Relaxed structures from a DFT study of interstitial H at the Zn core of the 30° Shockley partial in ZnTe (F-43m)

They can include metastable forms and reference structures, such as a clean host or a free molecule. Learned potentials proposed many of the starting structures, and made any amorphous part.

The defect in the dipole's cell (HTe288Zn288, net moment 1 μB), relaxed in r2SCAN:
577
Lattice="23.1802 -21.2111 1.0321 21.8721 21.2111 -1.1864 0 0 17.2967" pbc="T T T"
Te 11.877 10.119 -0.57
Zn 29.389 11.063 -0.526
Te 29.386 13.688 -0.484
Te 16.928 6.588 -0.393
Te 24.454 6.618 -0.36
Zn 19.425 7.474 -0.357
Zn 26.935 7.514 -0.429
Te 19.411 10.126 -0.379
Te 26.908 10.153 -0.435
Zn 14.388 10.987 -0.446
Zn 21.909 11.016 -0.377
Te 14.42 13.651 -0.427
Zn 16.931 14.53 -0.351
Zn 24.419 14.562 -0.378
Zn 24.525 3.976 -0.29
Te 21.922 13.665 -0.344
Te 24.462 17.208 -0.296
Zn 19.51 18.089 -0.241
Zn 14.72 0.371 -0.053
Zn 22.226 0.439 -0.092
Zn 19.899 -3.096 0.095
Zn 27.442 -3.093 0.12
Te 17.423 -3.984 0.16
Te 32.586 -3.894 0.243
Zn 12.461 -3.106 0.35
Te 15.006 -7.518 0.355
Zn 32.57 -6.582 0.359
Zn 10.01 -6.649 0.588
Te 9.992 -4.036 0.647
Zn 35.126 -3.14 0.67
Te 40.176 -4.024 0.773
Zn 5.087 -3.096 0.826
Te 42.857 -0.464 0.941
Te 35.391 -0.46 1.021
Te 5.189 -0.445 0.971
Zn 40.398 0.449 1.011
Zn 2.737 0.467 1.052
Te 40.561 3.096 1.204
Zn 5.511 3.983 1.292
Zn 35.697 4.09 1.348
Te 35.676 6.705 1.414
Zn 33.18 0.731 1.511
Zn 8.104 7.48 1.482
Te 10.691 2.99 1.573
Te 33.185 3.289 1.584
Zn 30.66 7.574 1.598
Te 30.65 10.197 1.619
Zn 13.175 3.918 1.717
Te 13.154 6.583 1.669
Te 28.195 6.644 1.73
Te 15.652 10.121 1.727
Zn 25.655 11.035 1.735
Zn 28.151 14.576 1.694
Zn 28.237 4.009 1.785
Te 20.698 6.606 1.813
Zn 15.658 7.461 1.757
Zn 23.188 7.495 1.799
Te 23.164 10.14 1.782
Zn 18.156 11.001 1.781
Te 18.179 13.656 1.811
Te 25.659 13.676 1.772
Zn 20.682 14.547 1.826
Te 18.279 3.073 1.867
Te 25.784 3.086 1.881
Zn 20.765 3.959 1.887
Te 20.738 17.197 1.911
Zn 23.241 18.106 1.883
Te 30.962 -0.437 2.036
Zn 11.171 0.342 2.02
Zn 25.977 0.447 2.035
Te 16.021 -0.47 2.127
Te 23.504 -0.45 2.078
Zn 18.48 0.432 2.071
Zn 23.659 -3.095 2.248
Te 26.156 -18.099 2.296
Zn 21.189 -17.21 2.33
Te 21.173 -3.976 2.265
Te 28.738 -3.962 2.318
Zn 16.163 -3.107 2.322
Te 21.254 -14.564 2.4
Te 28.755 -14.571 2.409
Zn 23.758 -13.677 2.381
Te 23.778 -11.026 2.398
Zn 18.782 -10.141 2.435
Zn 26.283 -10.15 2.416
Te 18.751 -7.502 2.408
Te 26.273 -7.494 2.374
Zn 21.241 -6.62 2.357
Zn 28.78 -6.627 2.423
Zn 31.251 -3.105 2.357
Zn 16.305 -13.652 2.486
Te 31.302 -11.059 2.502
Te 16.289 -11.022 2.518
Te 33.824 -7.499 2.549
Zn 13.753 -6.657 2.53
Te 13.71 -4.034 2.48
Zn 33.809 -10.179 2.606
Zn 11.279 -10.158 2.679
Te 11.265 -7.536 2.721
Zn 36.346 -6.668 2.758
Te 36.398 -3.999 2.841
Zn 8.798 -3.109 2.85
Zn 38.933 -3.129 2.936
Te 6.303 -4.002 2.962
Te 8.856 -0.478 3.051
Te 39.104 -0.467 3.145
Zn 6.434 0.497 3.129
Zn 44.09 0.454 3.119
Te 1.504 -0.449 3.21
Zn 36.666 0.495 3.207
Zn 39.351 4.008 3.379
Te 6.777 3.118 3.457
Te 36.848 3.123 3.493
Zn 9.36 3.945 3.639
Zn 34.426 7.569 3.598
Te 9.353 6.606 3.669
Zn 31.89 4.119 3.764
Te 31.922 6.727 3.751
Zn 11.875 7.454 3.812
Te 11.882 10.132 3.759
Zn 29.391 11.063 3.794
Te 29.388 13.69 3.838
Te 14.508 3.06 3.928
Te 16.935 6.598 3.936
Zn 26.93 7.52 3.895
Te 19.415 10.129 3.946
Te 26.907 10.157 3.888
Zn 14.39 11.002 3.88
Zn 21.912 11.017 3.949
Te 14.416 13.667 3.897
Zn 24.423 14.563 3.946
Te 29.485 3.122 3.96
Zn 17.001 3.947 4.014
Zn 24.514 3.975 4.032
Te 24.451 6.618 3.961
Zn 19.432 7.478 3.971
Te 21.926 13.665 3.98
Zn 16.929 14.538 3.973
Te 24.467 17.209 4.026
Te 22.041 3.079 4.062
Zn 19.503 18.093 4.082
Te 19.752 -0.456 4.244
Te 27.227 -0.451 4.227
Zn 22.221 0.438 4.215
Zn 29.666 0.499 4.172
Te 12.363 -0.501 4.334
Zn 14.798 0.44 4.287
Te 24.936 -3.973 4.429
Zn 19.901 -3.098 4.417
Te 22.411 -18.108 4.484
Zn 24.925 -17.21 4.468
Te 25 -14.56 4.54
Te 22.501 -7.5 4.525
Zn 24.999 -6.625 4.525
Te 17.427 -3.99 4.485
Zn 27.433 -3.1 4.453
Te 17.519 -14.563 4.637
Zn 20.017 -13.675 4.57
Zn 27.517 -13.689 4.575
Te 20.025 -11.03 4.592
Te 27.54 -11.03 4.585
Zn 22.522 -10.148 4.559
Te 30.06 -7.495 4.605
Zn 17.49 -6.628 4.572
Te 32.584 -3.909 4.585
Zn 12.454 -3.119 4.633
Zn 15.035 -10.154 4.693
Zn 30.057 -10.17 4.659
Te 15.009 -7.525 4.684
Zn 32.568 -6.598 4.689
Te 12.536 -11.019 4.826
Zn 10.019 -6.665 4.905
Te 10.004 -4.046 4.973
Zn 35.123 -3.131 5.002
Te 40.167 -4.016 5.096
Zn 5.093 -3.093 5.144
Te 35.366 -0.452 5.348
Te 42.818 -0.46 5.26
Te 5.219 -0.443 5.289
Zn 40.347 0.447 5.332
Zn 10.066 0.352 5.364
Zn 2.761 0.464 5.378
Te 40.547 3.094 5.53
Zn 5.529 3.979 5.63
Zn 35.685 4.085 5.684
Te 35.672 6.7 5.742
Te 10.584 2.987 5.804
Zn 8.115 7.46 5.843
Zn 33.156 0.731 5.883
Te 33.171 3.289 5.915
Zn 30.653 7.582 5.927
Te 30.648 10.203 5.941
Zn 13.14 3.837 6.042
Te 13.127 6.531 5.994
Te 15.643 10.105 6.048
Zn 28.144 14.567 6.019
Zn 28.22 4.016 6.118
Te 20.704 6.605 6.139
Te 28.188 6.649 6.053
Zn 15.631 7.437 6.082
Zn 23.192 7.492 6.127
Te 23.165 10.137 6.107
Zn 18.148 10.993 6.104
Zn 25.655 11.029 6.062
Te 18.176 13.65 6.131
Te 25.655 13.669 6.097
Zn 20.68 14.544 6.148
Te 18.29 3.073 6.198
Te 25.769 3.087 6.203
Zn 20.775 3.958 6.217
Te 20.738 17.196 6.229
Zn 23.242 18.104 6.204
Te 23.469 -0.456 6.397
Te 30.939 -0.447 6.361
Zn 18.501 0.432 6.396
Zn 25.929 0.446 6.357
Te 16.044 -0.467 6.456
Te 26.169 -18.1 6.622
Te 21.165 -3.98 6.59
Te 28.729 -3.965 6.646
Zn 16.154 -3.109 6.638
Zn 23.65 -3.1 6.573
Zn 21.178 -17.212 6.654
Te 21.248 -14.566 6.724
Te 28.761 -14.576 6.743
Zn 23.753 -13.679 6.703
Te 23.774 -11.028 6.721
Zn 26.279 -10.152 6.739
Te 18.747 -7.505 6.734
Te 26.269 -7.497 6.698
Zn 21.236 -6.625 6.682
Zn 28.775 -6.629 6.748
Zn 31.243 -3.114 6.698
Zn 16.301 -13.656 6.815
Te 31.305 -11.072 6.84
Te 16.286 -11.026 6.844
Zn 18.779 -10.144 6.761
Zn 13.75 -6.639 6.848
Te 13.696 -4.016 6.798
Zn 33.807 -10.179 6.934
Te 33.823 -7.501 6.879
Zn 11.278 -10.152 7.008
Te 11.265 -7.528 7.051
Zn 36.341 -6.654 7.085
Zn 8.772 -3.105 7.146
Te 36.386 -3.986 7.177
Te 6.288 -4.015 7.286
Zn 38.921 -3.122 7.262
Zn 44.087 0.453 7.423
Te 8.894 -0.535 7.47
Te 39.067 -0.461 7.476
Te 1.501 -0.45 7.52
Zn 6.485 0.418 7.476
Zn 36.613 0.492 7.59
Zn 39.335 4.004 7.707
Te 6.769 3.066 7.796
Te 36.832 3.124 7.829
Zn 34.42 7.564 7.93
Zn 9.355 3.808 7.988
Te 9.364 6.519 8.013
Zn 31.877 4.12 8.102
Te 31.913 6.731 8.072
Zn 11.864 7.44 8.132
Te 11.878 10.119 8.081
Zn 29.389 11.062 8.121
Zn 26.933 7.515 8.23
Te 26.908 10.153 8.216
Zn 14.387 10.995 8.198
Te 14.417 13.66 8.213
Te 29.386 13.687 8.163
Te 14.485 3.024 8.254
Te 29.467 3.125 8.276
Zn 16.973 3.931 8.329
Te 16.929 6.587 8.255
Te 24.453 6.615 8.29
Zn 19.427 7.472 8.293
Te 19.413 10.125 8.269
Zn 21.91 11.014 8.272
Te 21.923 13.664 8.304
Zn 16.929 14.536 8.292
Zn 24.42 14.561 8.271
Te 22.048 3.078 8.394
Zn 24.523 3.972 8.369
Te 24.462 17.207 8.351
Zn 19.506 18.092 8.4
Te 27.174 -0.459 8.533
Zn 29.602 0.5 8.46
Te 12.308 -0.56 8.554
Te 19.753 -0.456 8.579
Zn 14.722 0.37 8.596
Zn 22.222 0.436 8.554
Zn 19.896 -3.099 8.743
Te 22.408 -18.109 8.803
Zn 24.921 -17.211 8.785
Te 22.496 -7.505 8.849
Zn 24.993 -6.632 8.85
Te 17.421 -3.986 8.807
Te 24.924 -3.982 8.753
Zn 27.419 -3.104 8.78
Te 24.995 -14.561 8.861
Zn 20.013 -13.679 8.896
Zn 27.509 -13.684 8.895
Te 20.022 -11.034 8.917
Te 27.537 -11.026 8.907
Zn 22.52 -10.153 8.884
Te 30.058 -7.488 8.928
Zn 17.486 -6.625 8.898
Te 32.587 -3.906 8.912
Te 17.515 -14.566 8.964
Zn 15.032 -10.151 9.017
Zn 30.051 -10.156 8.978
Te 15.004 -7.52 9.003
Zn 32.568 -6.589 9.014
Zn 12.462 -3.107 8.998
Te 12.536 -11.022 9.15
Zn 10.01 -6.65 9.236
Te 9.993 -4.037 9.296
Zn 35.122 -3.069 9.341
Te 40.172 -4.019 9.41
Zn 5.088 -3.097 9.474
Te 42.838 -0.461 9.572
Te 5.19 -0.445 9.618
Zn 40.371 0.448 9.632
Te 35.277 -0.414 9.717
Zn 2.737 0.466 9.697
Te 40.549 3.093 9.849
Zn 5.512 3.983 9.941
Zn 35.642 4.073 10.023
Te 35.668 6.695 10.071
Zn 8.104 7.48 10.131
Te 10.691 2.99 10.221
Te 33.143 3.284 10.219
Te 13.154 6.583 10.318
Zn 30.654 7.581 10.255
Te 30.647 10.204 10.267
Zn 28.151 14.574 10.342
Zn 13.176 3.917 10.365
Te 28.194 6.637 10.383
Zn 15.658 7.462 10.403
Te 15.652 10.122 10.37
Te 23.165 10.138 10.432
Zn 18.155 11.004 10.427
Zn 25.656 11.034 10.386
Te 25.659 13.676 10.421
Te 18.281 3.072 10.517
Te 25.786 3.084 10.537
Zn 20.768 3.957 10.54
Zn 28.248 3.997 10.47
Te 20.7 6.605 10.463
Zn 23.191 7.492 10.452
Te 18.178 13.659 10.455
Zn 20.681 14.549 10.471
Zn 23.239 18.107 10.528
Te 30.818 -0.475 10.602
Te 20.736 17.2 10.553
Te 23.482 -0.455 10.732
Zn 11.172 0.342 10.67
Zn 18.485 0.431 10.722
Zn 25.949 0.443 10.701
Zn 33.106 0.728 10.699
Te 16.024 -0.47 10.776
Te 26.157 -18.099 10.944
Te 21.164 -3.98 10.915
Zn 23.649 -3.1 10.9
Zn 21.177 -17.213 10.975
Te 21.249 -14.568 11.048
Zn 23.753 -13.682 11.029
Te 23.772 -11.033 11.046
Te 26.262 -7.506 11.023
Zn 21.235 -6.625 11.007
Te 28.71 -3.985 10.969
Zn 16.164 -3.107 10.971
Zn 31.21 -3.094 10.997
Te 28.755 -14.571 11.058
Zn 16.292 -13.658 11.14
Zn 26.277 -10.159 11.065
Zn 18.777 -10.145 11.085
Te 18.746 -7.506 11.057
Zn 28.766 -6.641 11.075
Te 13.711 -4.033 11.129
Te 31.303 -11.06 11.151
Te 16.285 -11.026 11.167
Te 33.827 -7.499 11.201
Zn 13.753 -6.656 11.18
Zn 11.278 -10.157 11.331
Zn 33.809 -10.178 11.256
Te 11.265 -7.534 11.37
Zn 36.347 -6.659 11.401
Te 36.408 -3.997 11.481
Zn 8.798 -3.109 11.498
Te 6.303 -4.003 11.61
Zn 38.94 -3.124 11.581
Te 8.855 -0.478 11.699
Zn 44.085 0.454 11.75
Te 39.134 -0.471 11.781
Te 1.5 -0.448 11.85
Zn 6.433 0.496 11.777
Zn 36.669 0.421 11.875
Zn 39.319 3.996 12.024
Te 6.777 3.118 12.106
Te 36.833 3.085 12.137
H 33.17 0.736 12.346
Zn 9.359 3.945 12.287
Te 9.352 6.605 12.318
Zn 34.419 7.573 12.25
Zn 31.941 4.138 12.424
Te 31.915 6.748 12.404
Te 11.883 10.131 12.407
Zn 29.391 11.063 12.446
Zn 11.874 7.454 12.46
Zn 26.936 7.516 12.549
Te 26.909 10.155 12.539
Zn 14.392 10.999 12.524
Te 14.42 13.661 12.538
Te 29.389 13.691 12.488
Te 14.508 3.06 12.577
Te 29.526 3.095 12.607
Te 16.934 6.599 12.583
Te 24.455 6.615 12.614
Zn 19.432 7.479 12.619
Te 19.414 10.13 12.593
Zn 21.911 11.019 12.596
Te 21.924 13.667 12.627
Zn 16.93 14.536 12.62
Zn 24.421 14.564 12.594
Te 22.046 3.079 12.717
Zn 17.001 3.948 12.662
Zn 24.523 3.971 12.69
Te 24.464 17.21 12.674
Zn 19.506 18.092 12.728
Zn 29.665 0.437 12.803
Te 19.756 -0.455 12.899
Te 27.203 -0.453 12.885
Zn 14.799 0.44 12.936
Zn 22.225 0.438 12.88
Te 12.363 -0.5 12.983
Te 22.408 -18.108 13.127
Zn 24.922 -17.211 13.114
Te 17.427 -3.989 13.135
Te 24.927 -3.979 13.079
Zn 19.901 -3.097 13.069
Zn 27.42 -3.096 13.102
Te 24.999 -14.56 13.187
Zn 20.011 -13.681 13.218
Zn 27.517 -13.688 13.223
Te 20.022 -11.035 13.241
Te 27.542 -11.028 13.233
Zn 22.519 -10.152 13.208
Te 22.497 -7.504 13.174
Zn 17.49 -6.627 13.222
Zn 24.993 -6.628 13.174
Te 32.601 -3.883 13.214
Te 17.515 -14.572 13.284
Zn 15.035 -10.152 13.342
Zn 30.059 -10.165 13.307
Te 15.01 -7.523 13.333
Te 30.066 -7.49 13.251
Zn 32.571 -6.57 13.33
Zn 12.454 -3.118 13.282
Te 12.538 -11.013 13.476
Zn 10.019 -6.663 13.554
Te 10.004 -4.045 13.622
Te 40.173 -4.02 13.741
Zn 35.161 -3.117 13.652
Zn 5.091 -3.093 13.792
Te 42.842 -0.462 13.903
Te 5.214 -0.443 13.935
Zn 10.064 0.351 14.013
Zn 40.376 0.446 13.963
Zn 2.755 0.464 14.023
Zn 33.221 0.723 13.99
Te 35.514 -0.492 14.079
Te 40.549 3.094 14.168
Zn 5.527 3.979 14.278
Zn 35.678 4.08 14.315
Te 35.681 6.7 14.385
Te 10.583 2.986 14.452
Zn 8.114 7.461 14.492
Te 33.196 3.266 14.56
Te 13.127 6.531 14.642
Zn 30.656 7.585 14.58
Te 30.649 10.207 14.596
Zn 13.139 3.837 14.69
Zn 28.254 3.996 14.743
Te 28.197 6.637 14.703
Zn 15.631 7.437 14.729
Te 15.643 10.104 14.696
Zn 25.655 11.031 14.709
Te 25.654 13.671 14.745
Zn 28.144 14.567 14.668
Te 18.29 3.074 14.847
Te 20.703 6.607 14.787
Zn 23.192 7.494 14.773
Te 23.164 10.139 14.755
Zn 18.147 10.993 14.753
Te 18.175 13.65 14.781
Zn 20.679 14.545 14.797
Te 25.79 3.087 14.857
Zn 20.774 3.96 14.866
Te 20.737 17.197 14.879
Zn 23.241 18.105 14.853
Te 31.044 -0.397 14.968
Zn 18.501 0.434 15.048
Zn 25.956 0.447 15.029
Te 16.044 -0.465 15.106
Te 23.488 -0.452 15.061
Te 21.169 -3.977 15.241
Zn 23.655 -3.096 15.225
Te 26.167 -18.1 15.269
Zn 21.177 -17.212 15.297
Te 26.275 -7.491 15.344
Zn 21.239 -6.621 15.332
Te 28.746 -3.952 15.283
Zn 16.155 -3.108 15.287
Zn 31.247 -3.044 15.301
Te 21.251 -14.565 15.37
Te 28.761 -14.575 15.391
Zn 23.754 -13.676 15.351
Te 23.777 -11.025 15.369
Zn 18.782 -10.141 15.409
Zn 26.282 -10.146 15.386
Te 18.75 -7.502 15.383
Zn 28.782 -6.614 15.389
Te 13.697 -4.015 15.447
Zn 16.304 -13.654 15.459
Te 31.305 -11.071 15.488
Te 16.291 -11.023 15.492
Te 33.824 -7.496 15.521
Zn 13.751 -6.637 15.497
Zn 33.806 -10.174 15.58
Zn 11.279 -10.148 15.655
Te 11.265 -7.525 15.7
Zn 36.35 -6.679 15.734
Te 36.412 -4.02 15.821
Zn 8.77 -3.104 15.794
Te 6.287 -4.014 15.934
Zn 38.939 -3.131 15.914
Te 8.89 -0.534 16.119
Te 39.161 -0.474 16.136
Zn 6.481 0.418 16.123
Zn 44.09 0.455 16.076
Te 1.503 -0.449 16.171
Zn 36.734 0.495 16.214
Te 6.767 3.066 16.444
Zn 39.355 4.01 16.351
Te 36.86 3.127 16.462
Zn 9.353 3.807 16.636
Zn 34.428 7.568 16.562
Zn 31.913 4.109 16.71
Te 9.363 6.518 16.661
Te 31.926 6.723 16.721
Zn 11.863 7.44 16.779
Te 14.483 3.024 16.902
Te 29.501 3.124 16.927
Te 22.05 3.08 17.041
Zn 16.971 3.932 16.977
Zn 29.717 0.498 17.09
Te 12.306 -0.56 17.2
Te 19.757 -0.453 17.229
Te 27.262 -0.444 17.193
Te 22.407 -18.107 17.449
Zn 24.921 -17.21 17.433
Te 24.944 -3.969 17.4
Te 24.996 -14.559 17.509
Zn 20.022 -13.673 17.543
Zn 27.51 -13.681 17.543
Zn 22.526 -10.146 17.532
Te 22.506 -7.497 17.497
Zn 17.488 -6.623 17.546
Zn 25.004 -6.621 17.496
Te 17.526 -14.561 17.609
Te 20.029 -11.029 17.565
Te 27.539 -11.022 17.555
Zn 30.053 -10.151 17.625
Te 30.061 -7.481 17.572
Zn 15.035 -10.148 17.662
Te 12.539 -11.019 17.796
